Simulation summary

compound, space group, case, theory, remark, result
post-perovskite MgGeO3, Cmcm, -, "r2SCAN (on a learned potential's structures, which DFT didn't relax again where its forces were small, with any size correction from that potential's own relaxations)", here with no correction for the supercell's size, migration barrier for interstitial Cu along the easiest path 0.233 eV
CoPt5, Cmmm, -, r²SCAN, -, shear modulus 88 GPa; Young's modulus 236 GPa
Ni3O4, Cmmm, -, r2SCAN+U+rVV10, -, net magnetic moment 0.00 μB/atom
Mg2SnGeN4, Pmn21, interstitial K, "the study of a defect (r2SCAN, against HSE06's band edges)", -, "defect's formation energy in mid-gap, under the growth that favours it 5.52 eV"